First-principles data

Formula	Space group	Theory	Calculated band-gap energy [eV]	lab value
cesium titanium fluoride (Cs<sub>2</sub>TiF<sub>6</sub>)	P-3m1	HSEsol	7.38	-
Rb<sub>2</sub>SiTe<sub>2</sub>S	C2/m	HSE06	1.70	-
CsCl-type RhIn	Pm-3m	r²SCAN	0.00	-
cadmium titanium oxide (CdTiO<sub>3</sub>)	Pmc2<sub>1</sub>	HSE06	3.97	CdTiO3 (phase not stated): band gap = 2.8 eV
potassium lanthanum titanium oxide (KLaTi<sub>2</sub>O<sub>6</sub>)	I-42m	DD-r²SCANH with spin-orbit coupling	3.76	-
TlBa<sub>2</sub>SbO<sub>6</sub>	C2/m	r²SCAN	0.81	-
silver scandium selenide (AgScSe<sub>2</sub>)	P-3m1	HSE06	1.57	-
iron chromium vanadium sulfide (FeCr<sub>4</sub>VS<sub>8</sub>)	P2/m	r²SCAN	0.54	-
NaAgGa2O4	I-4	r²SCAN+rVV10	1.23	-
WNCl<sub>3</sub>	P4<sub>2</sub>nm	r²SCAN+U+rVV10	2.29	-
rubidium manganese palladium fluoride (RbMnPdF<sub>6</sub>)	I-4m2	r²SCAN	0.00	-
Cs2AgBiF6	Fm-3m	DD-RSH-CAM with spin-orbit coupling	6.16	-
mercury zirconium fluoride (Hg<sub>3</sub>ZrF<sub>10</sub>)	Cmcm	PBE0	4.30	-
RuI<sub>2</sub>F<sub>4</sub>	P-1	r²SCAN+rVV10	0.85	-
lanthanum rhodium platinum silicide (La<sub>2</sub>Rh<sub>3</sub>PtSi<sub>4</sub>)	Ibam	r²SCAN	0.00	-
LiSbO3	Pnna	HSE06	4.38	-